Simulation summary

SiO2 in C2221, sheared by +2.4% between the [100] and [010] axes by r²SCAN => energy relative to the unstrained structure 0.441 meV per atom, shear stress τ 0.416 GPa
LaLuCu2O2Se2 in P4mm, -2.4% uniaxial strain parallel to [100] by r²SCAN => energy relative to the unstrained structure 4.558 meV per atom, stress along the uniaxial loading direction (positive for tension) -3.582 GPa
monoclinic As2Se3 in P21/c, -1% uniaxial strain parallel to [001] by MACE-MPA-0+D3(BJ) (machine-learned potential) (remark: doubtful: it relaxed to a cell whose proportions differ from the given one's by over 8%) => energy relative to the unstrained structure 0.574 meV per atom, stress along the uniaxial loading direction (positive for tension) -0.641 GPa
TiVGe in I4/mmm, +0.5% uniaxial strain parallel to [100] by MACE-MPA-0 (machine-learned potential) => energy relative to the unstrained structure 0.131 meV per atom, stress along the uniaxial loading direction (positive for tension) 0.565 GPa